Computed values

With rev-vdW-DF2, we obtain for the reaction Co(Me-amd)2* → Co(Me-amd)* + Me-amd* on Si-terminated CoSi2(111) precovered with 2.0 Me-amd per nm² (1.49 nm² cell, Me-amd: N,N'-dimethylacetamidinate) (remark: this method missed its lab check on clean surfaces' barriers; the layer rearranges into a higher form than its reference, and a lower one may exist; no saddle was found on the path) a forward barrier on the proposed reaction coordinate, measured from the adsorbed reactant of 0.07 eV and an E_max(proposed path) − E(gas-phase reactant) of -2.38 eV.

With DFT (PBEsol), we obtain for an isolated Sb atom adsorbed on the clean α-Al2O3(0001) surface (remark: the same calculation in r2SCAN+rVV10 missed its lab check on barriers) an activation energy for adatom hopping along the easiest direction of 0.521 eV.

With HSE06 ΔSCF on r²SCAN+rVV10 geometries, we obtain for a Sn atom (in C6H18SbSi2Sn; bonded to Sb, and to O of the surface) of the adsorbed product of the step O-SnCl* + Sb(SiMe3)3 → O-Sn(Sb(SiMe3)2)* + SiMe3Cl (earlier: SnCl2 binds at O-H and loses Cl as HCl) on α-cristobalite SiO2(101) with 4.9 Q³ silanols/nm² (surface coverage 0.61 nm⁻²) (remark: not checked against measurements; the product may have lower forms; less sure, as electrons probably drifted into a level that the hole pulls down) a Sn 3d5/2 chemical shift referenced to the tin atom bonded to 2 Cl in the free SnCl2 molecule of -2.59 eV.

Calculations on the Co_Ti defect in tetragonal STO (total spin moment of 2 μB in the +1 charge state and 1 μB in the 0 charge state) with HISS + one-dimensional multiphonon theory with HSE06 coupling (remark: the same atoms are lower as another defect; the spin is unsure; depends on the cell's size; may include a distortion of the host itself; such values missed their lab check badly, and real capture can be far faster) yield a hole capture cross section by direct multiphonon emission at room temperature for the defect in charge state 0 of 3.7e-16 cm².

Calculations on the reactant-side minimum of the gas-phase protolysis Cu(acetylacetonate)2 + (CH3)3CNH2 → Cu((CH3)3CNH)(acetylacetonate) + acetylacetone (doublet; Hacac: acetylacetone (enol), acac: acetylacetonate) with PW6B95-D3(BJ)//ωB97X-D3(BJ) (remark: not checked against measurements) yield a ΔH_298 with respect to the isolated reactants of -50.7 kJ/mol.

With binary-encounter-Bethe (BEB) theory on Hartree-Fock orbitals with an ωB97M-V threshold, we obtain for gaseous RuCl2 (name: ruthenium dichloride) (remark: not checked against measurements) a total electron-impact ionization cross section at 12 eV of 0.0987 Å².

Calculations on the reaction H2S(g) → S(surface) + H2(g) on rearranged form of bare C54-TiSi2(001), after adsorbing 3.8 S per nm² (1.57 nm² cell) with r²SCAN+rVV10 (remark: not checked against measurements; a rebuilt layer, which a real surface needn't reach) yield a mean differential reaction energy over the range from zero to this coverage of -2.04 eV.

Calculations on aq. H2O2 oxidation of Ga(OH)2(H2O)-PH2 (Ga-P bond, GaP cluster model) (1 M etchant, +4 explicit H2O, multi-step oxidation) with PBE0-D3(BJ)/SMD//B3LYP-D4 (remark: this method missed its lab check; includes the metal's uptake of water; the metal may hold too few waters) yield a free energy of the pre-reaction complex with respect to the isolated reactants at 25 °C of -17.4 kJ/mol, a ΔG(separated reactants → TS1) for Ga-O formation with 2 H transfers at 25 °C of 25.3 kJ/mol, a relative free energy ΔG of IM1 at 25 °C (bond still intact, new ligand other than water at the metal centre, separated reactants taken as zero) of -10.4 kJ/mol, a G(TS2, 2 H transfers) − G(separated reactants) at 25 °C of 47.6 kJ/mol, a Gibbs free energy change at 25 °C from the separated reactants to the second intermediate, with the bond intact and a new non-water ligand on the metal center of 12.4 kJ/mol and a TS3 ΔG relative to infinitely separated reactants, P-O bond formation, Ga-P bond cleavage, O-O bond cleavage and H transfer, 25 °C of 79.0 kJ/mol.

With r²SCAN molecular dynamics, we obtain for one impact of a neutral 25 eV Ar atom on initially bare W(110), after adding 7.1 Cl per nm² (incident along the normal, on a line that passes 1.48 Å from Cl 1.9 Å above the top and 0.57 Å from W at the top, slab at 0 K, depths below the host's highest atom, negative above it) (remark: one trajectory, not a mean) a total kinetic energy of the slab atoms after 226.2 fs of 7.70 eV.

With r²SCAN with HSE06 band edges, we obtain for the Zn_i defect in carbon [Fd-3m] (remark: a lower state may be missing; not converged with the cell's size) a 0–0 transition energy for hole capture starting from charge state -1 of 2.81 eV, a Franck–Condon shift for hole capture at charge -1 of 0.30 eV, an average phonon energy for hole capture in charge state -1 of 82 meV, a Huang–Rhys factor (lower bound) for hole capture in the -1 charge state of 3.7, a classical barrier height E_b for nonradiative h⁺ capture at q = -1 of 5.22 eV and a spectral width of the emission at room temperature (h⁺ capture, initial q = -1) of 0.39 eV.

Calculations on the ligand transfer O* + NbF5 → O-NbF4* + F*, which hands F to a top In atom (originally bonded to 5 O) on bare bixbyite In2O3(111) (1.78 nm² cell) with RPBE//r²SCAN+rVV10 (remark: not checked against measurements; a halogen has also taken the site of a surface O) yield a best-site reaction energy, ΔE_r, with the separated reactants as the zero of energy of -0.64 eV.

Calculations on B on Ga's site next to O on As's site in zinc-blende GaAs [F-43m] (charge +1, Cs symmetry, atom: the defect's O, with 1 B and 1 Ga as neighbours) with r2SCAN meta-GGA (remark: the structure may be metastable in r2SCAN) yield a B-O-Ga angle of 133 °.

Calculations on I bound to the N vacancy in tantalum mononitride [P-6m2] (I with 6 Ta and 8 N neighbors, incl. vacancy formation, μ_I from HI with H2 released, μ_N from pure N) with r2SCAN meta-GGA (remark: not checked against measurements; the small cell strains the trapped impurity, raising its energy) yield a solution energy without ZPE correction of 12.88 eV and an E_sol (with ZPE) of 12.93 eV.

With transition-state theory on r²SCAN+rVV10, we obtain for the etch step CH2F2(g) → CH2 (on 1 N) + 2 F (each on 1 Al), with the surface's Al-N formed, and Al-N parted (CH2F2 breaking its C-F bond) on bare AlN(10-10) (0.93 nm² cell) (remark: not checked against measurements; crowded by its periodic images) a log10 of the rate of passage through the TS in s⁻¹ per free site from the gas-phase reactant at 1 Torr and 250 °C of 2.3, a log10 of the rate of passage through the TS in s⁻¹ per free site from the gas-phase reactant at 1 Torr and 600 °C of 2.2, a log₁₀ of the surface reaction rate constant k (s⁻¹) from the adsorbed state at 25 °C of -2.0, a log₁₀ of the surface reaction rate constant k (s⁻¹) from the adsorbed state at 250 °C of 4.4 and a log₁₀ of the surface reaction rate constant k (s⁻¹) from the adsorbed state at 600 °C of 7.8.

With transition-state theory on RPBE with PBEsol's prefactor, we obtain for a single Sb adatom at a B step (with a triangular microfacet) of Pd(111) (remark: the same calculation in r2SCAN+rVV10 missed its lab check on barriers; the slab's magnetism may be an artefact; only a scale, as the barrier is under 3 kT) a per-path rate constant for adatom hopping on the terrace at 250 °C of 1.8e+11 s⁻¹ and a per-path rate constant for adatom hopping on the terrace at 400 °C of 3.1e+11 s⁻¹.

Calculations on an ordered monolayer of the carboxylic acid C12H25NO2 (R-COOH → RCOO* + ½ H2, R = 11-aminoundecyl) on adsorbate-free Cu(100) surface (surface density 5.26 molecules per nm², 2 in each cell) with BEEF-vdW on rev-vdW-DF2 geometries (remark: not checked against measurements) yield a per-molecule reaction energy ΔE_r (from the uncoated surface and gaseous reactant, ΔE_r < 0 favorable) of -1.31 eV and a bare-substrate work function of 4.74 eV.

Calculations on an N atom (bonded to 4 Ga at 1.93 to 1.97 Å; 2.3 Å from the defect's centre; 3.8 Å into the Al0.25Ga0.75N from the interface at the metal face (0001) of Al0.25Ga0.75N) at interstitial H (charge -1; 5.1 Å into the Al0.25Ga0.75N from the interface at the metal face (0001) of Al0.25Ga0.75N) in a stack of polar-oriented Al0.25Ga0.75N with Si3N4 overlayers with HSE06 ΔSCF (remark: atoms' shifts narrowly missed their lab check; one small model of the interface) yield a ΔBE(N 1s) vs. the interior average of defect-free Al0.25Ga0.75N of -0.56 eV.

Calculations on a nearest-neighbor N_O–V_O pair in m-hafnia (on O bonded to 3 Hf at 2.08 Å on average and O bonded to 3 Hf at 2.08 Å on average, magnetization 0 μB per cell at charge +3 and 1 μB per cell at charge +2, not the lowest-energy form at charge +3) with HISS (remark: one charge is never the lowest (negative U)) yield a generalized coordinate change ΔQ, charge states +3/+2 of 5.48 amu^½ Å and a peak atomic displacement for the +3/+2 charge-state pair of 0.71 angstrom.

Calculations on an In atom (bonded to 5 O; 3.42 Å from the defect) at interstitial H (charge +1; as a hydroxyl; nearest metals Zn at 2.5 Å, Zn at 2.6 Å, Ga at 3.3 Å, Zn at 3.4 Å and In at 3.4 Å) in a-InGaZnO4 at a low density of 5.24 g/cm³ with r2SCAN meta-GGA (remark: not checked against measurements; a learned potential made the glass; includes a lasting rearrangement of the glass; without the cell's charged background, about 0.2 eV higher per unit of positive charge; with the core hole its sign may differ) yield an In 1s binding energy shift without final-state effects, relative to the In average in the defect-free film of 0.05 eV and an initial-state In 1s core-level binding energy shift relative to the same atom in the defect-free structure of -0.02 eV.

Calculations on a Zn atom (neighbours O at 1.87, 1.96 and 1.98 Å; nearest metal In at 3.19 Å; 2.28 Å from the defect) at an O vacancy (charge +2; the missing O was bonded to 2 In and 2 Zn; nearest metals Zn at 2.3 Å, In at 2.3 Å, In at 2.4 Å, Zn at 2.9 Å and Zn at 3.2 Å) in amorphous phase of In-Ga-Zn-O with 1:1:2 cation stoichiometry with HSE06 ΔSCF on r²SCAN geometries (remark: not checked against measurements; a learned potential made the glass; includes a lasting rearrangement of the glass; without the cell's charged background, about 0.2 eV higher per unit of positive charge) yield a ΔE_B(Zn 2p) with respect to the pristine-film Zn average of 1.08 eV.

With rev-vdW-DF2, we obtain for the band of the antisymmetric Si-C stretch of CH3 bonded to Si (mixed with the rock of CH3 bonded to Si; 2 modes per cell) at the reacting site after the step Si-H* + SiMe3(NMe2) → Si-SiMe3* + HNMe2 on Si(111), with one H on each top Si atom (1.2 nm² cell) (remark: not checked against measurements; the product may have lower forms) an out-of-plane IR intensity per cell of 0.0 km/mol.

Calculations on a Zn atom (bonded to 4 O at 1.93 to 2.02 Å) in amorphous phase of In-Ga-Zn-O with 2:1:1 cation stoichiometry (undefected host, quenched structure no. 8) with LAK on r²SCAN geometries (remark: such values missed their lab check; a learned potential made the glass) yield a zinc-67 quadrupolar coupling C_Q of 18.3 MHz.

With RPBE, we obtain for the isolated Cu adatom on Ti(0001) at an A step (square microfacet) (remark: the same calculation in r2SCAN+rVV10 missed its lab check on metal adatoms) an atomic adsorption energy at the ascending step edge, relative to the free atom (negative if bound) of -3.511 eV.

With r²SCAN-D4/SMD//B3LYP-D4, we obtain for Ge-H bond breaking of Ge(GeH3)3-H, modeling germanium, by water with the help of NH3 in aqueous medium (3 additional explicit water molecules, 1 M etchant, direct pathway without adduct formation) (remark: this method missed its lab check; ωB97M-V's barriers for Ge and SiGe are far above those from measured etch rates) a free energy of activation ΔG_act (25 °C, max. rise from reactants or any prior minimum) of 126.9 kJ/mol and a base-10 logarithm of the per-bond Eyring rate in s⁻¹ at 25 °C and an etchant concentration of 1 mol L⁻¹ of -9.4.

Calculations on the reaction Ru(Me-amd)2(CO)2(g) + 4 NH3(g) → Ru(s) + 8 HCN(g) + 2 CO(g) + 11 H2(g) (Me-amd: N,N'-dimethylacetamidinate) with rev-vdW-DF2 (remark: this method missed its lab check, putting depositions too far uphill) yield a reaction free energy at 400 °C with each gas at 1 bar of 0.35 eV.

With r2SCAN meta-GGA, we obtain for cobalt hopping between interstitial positions in zinc blende boron nitride (path: the lowest for long-range travel, charge +1) (remark: a rival form or path lies close; not checked against measurements) a volume of migration, defined as +∂E_m/∂p of 1.4 Å3, a lowest slope of migration energy vs. tensile biaxial strain in the (001) plane among hop orientations of -76 meV/%, a maximum ∂E_m/∂ε_biax over orientations, (001) plane, tensile strain positive of -15 meV/%, a lowest (signed) strain coefficient of the migration energy among orientations, under uniaxial tension along [110] of -173 meV/% and a max. dE_m/dε over orientations (uniaxial stress ∥ [110], tensile ε > 0) of 158 meV/%.

Calculations on interstitial In in amorphous Y2O3 (defect charge +1, ensemble average over cells) with r2SCAN meta-GGA (remark: not checked against measurements; a learned potential made the glass) yield an energy barrier to migrate 10 Å from the most stable site of 3.85 eV.

With HSE06 on r²SCAN geometries, we obtain for a Ga atom (bonded to 5 O; 3.36 Å from the defect) (the lower in coupling of 2 such) at an O vacancy holding one H (charge -1; as H on metal; the missing O was bonded to 2 In and 2 Ga; nearest metals In at 1.8 Å, Ga at 2.0 Å, In at 2.1 Å, Ga at 2.5 Å and Ga at 3.7 Å) in non-crystalline In-Ga oxide of metal composition In:Ga = 1:2 (remark: such values missed their lab check; a learned potential made the glass; metals trap two of the electrons, and in HSE06 such forms are almost never as stable as charge +1) a C_Q(⁷¹Ga) of -14.9 MHz.

With r²SCAN+rVV10, we obtain for the reaction Al-O + HCl → Al-Cl + H-O of one molecule with one Al-O bond in amorphous Zr2Al2O7 network (for one 1.85 Å Al–O bond chosen for a low-energy transition state, attacked Al bonded to 5 O, leaving O bonded to 1 Al and 3 Zr at 91°, 101° and 110° to that bond) (remark: a learned potential made the glass; other bonds change too; the molecule falls apart with no barrier; the attacked bond doesn't fully break) a zero-point vibrational energy correction to the reaction energy (isolated molecule and bare glass as reactants) of 0.16 eV.

With LAK on r²SCAN geometries, we obtain for an O atom (bonded to 4 Zn at 1.94 to 2.06 Å) in non-crystalline Ga-Zn oxide of metal composition Ga:Zn = 1:1 (undefected host, quenched structure no. 8) (remark: such values missed their lab check; a learned potential made the glass) an electric quadrupole coupling constant C_Q of the O-17 nucleus of 2.04 MHz.

Calculations on a Ga atom (bonded to 5 O; to 4 O without the defect; 3.91 Å from the defect) at interstitial H (charge -1; as a hydroxyl; nearest metals Ga at 2.4 Å, Zn at 2.5 Å, Ga at 2.7 Å, Zn at 2.8 Å and Ga at 2.9 Å) in non-crystalline Ga-Zn oxide of metal composition Ga:Zn = 2:1 with r2SCAN meta-GGA (remark: such values missed their lab check; a learned potential made the glass; metals trap two of the electrons; includes a lasting rearrangement of the glass) yield a C_Q(⁷¹Ga) of 12.1 MHz and an asymmetry parameter η of the electric field gradient tensor of 0.32.

With r2SCAN meta-GGA, we obtain for an O atom (bonded to 1 In and 3 Zn; 2.94 Å from the defect) at an O vacancy (charge 0; the missing O was bonded to 1 Ga and 2 Zn; nearest metals Ga at 1.5 Å, Zn at 1.7 Å, Zn at 2.2 Å, Zn at 3.1 Å and Zn at 3.2 Å) in amorphous phase of In-Ga-Zn-O with 1:1:4 cation stoichiometry (remark: not checked against measurements; a learned potential made the glass; with the core hole its sign may differ) an O 1s binding energy shift without final-state effects, relative to the O average in the defect-free film of 0.34 eV and an initial-state O 1s core-level binding energy shift relative to the same atom in the defect-free structure of 0.06 eV.